Within r2SCAN, diffusive transport of aluminum in the bulk of rhodium (remark: this method missed its lab check) is found to have an excess energy of Al on a substitutional site over the most favorable Al configuration there of 0.00 eV and an energy of the Al_Rh–v_Rh pair above the most favourable Al configuration there of 1.77 eV.
Within RPBE, Al transport along the (20-21)/[1-210] symmetric tilt grain boundary in hexagonal close-packed Ru (remark: the same calculation in r2SCAN missed its lab check) is found to have an excess energy of Al on a substitutional site over the most favorable Al configuration there of 0.00 eV and an energy of the Al_Ru–v_Ru pair above the most favourable Al configuration there of 1.71 eV.
Within RPBE, Al diffusion along the Rh(111)/Ti-terminated TiN(111) coincidence interface (matched at 16:13 surface cells, rotated by 13.9°, TiN strained by -0.4% and -0.4%) (remark: the same calculation in r2SCAN missed its lab check; an idealized interface) is found to have an excess energy of Al on a substitutional site over the most favorable Al configuration there of 0.00 eV.
Within r2SCAN, Al migration in bulk fcc Ir (remark: this method missed its lab check) is found to have an excess energy of Al on a substitutional site over the most favorable Al configuration there of 0.00 eV and an energy of the Al_Ir–v_Ir pair above the most favourable Al configuration there of 1.61 eV.